Computed values

TM gives rhombohedral HgLi₄N₂ (space group R-3m, #166) a formation energy from the elements of -0.3 eV per atom.

r2SCAN+SOC predicts that tetragonal ZnRuNbHf (space group I4/mmm, #139) has a volume per atom of 17 Å^3/atom.

r²SCAN predicts that tetragonal Al₅PSb₄ (space group I-4, #82) (biaxially strained by -1.2% in the (001) plane) has a lowest optical phonon frequency at Γ (imaginary shown as negative) of 87.90 1/cm, a κl,avg (300 K) of 34.31 W/mK, a lattice thermal conductivity κ⊥ (normal to c) at 300 K of 33.90 W/mK, a c-axis lattice thermal conductivity at 300 K of 35.14 W/mK and a Tr(κL)/3 at 300 K with zero isotopic mass variance of 35.06 W/mK.

PET-OMat-S (machine-learned potential) gives tetragonal CdNaRbS₂ (space group I-4m2, #119) a stiffness matrix element C44 of 0.81 GPa and a VRH Poisson's ratio of 0.359.

PET-OMat-S (machine-learned potential) gives trigonal Pb₃MgS₄ (space group P3m1, #156) a formation energy from the elements of -0.6 eV per atom.

r²SCAN gives BaAgGe (space group P4/nmm) a volume per atom of 28 Å^3/atom.

HSE06 gives rhombohedral Ga₇P₃As₂Sb₂ (space group R3m, #160) (shear strain of +1.2% between the [11-20] and [0001] directions) a theoretical band gap Eg of 0.3 eV.

PBEsol gives Sr4SeTe3 (space group Cmmm) a formation energy from the elements of -1.8 eV per atom.

HSE06 gives Zr2Sn (space group I4/mmm) a formation energy from the elements of -0.5 eV per atom.

PBEsol gives orthorhombic AlSc₅N₆ (space group Pmmm, #47) a lowest optical phonon frequency at Γ (imaginary shown as negative) of 90.80 1/cm.

optB88-vdW gives orthorhombic MoBiSr₄H₄ (space group Cmmm, #65) (remark: doubtful: it includes the strain energy of another functional's geometry) a mixing enthalpy with respect to I4/mmm Sr₂BiH₂ and I4/mmm Sr₂MoH₂ of -27.93 meV per atom.

PET-OMat-S (machine-learned potential) predicts that CdHgZn2Te4 (space group Cm) (+2% uniaxial strain along [100]) has a lowest optical phonon frequency at Γ (imaginary shown as negative) of 26.10 1/cm.

HSE06 predicts that rhombohedral Zn₂Hg₂BeTe₅ (space group R3m, #160) has a formation energy from the elements of -0.4 eV per atom.

AM05 predicts that ferroelectric orthorhombic HfO₂ has a theoretical minimum direct band gap of 4.649 eV. Experimentally, HfO2 (phase not stated) has a smallest direct gap of 5.9 eV.

r2SCAN+D3(BJ) predicts that monoclinic ZrHfS₃Se (space group Pm, #6) (+1% [001] uniaxial strain) has a volume per atom of 23 Å^3/atom.

r2SCAN+rVV10 gives Zr4V3CrGe4 (space group C2/m) a volume per atom of 17 Å^3/atom.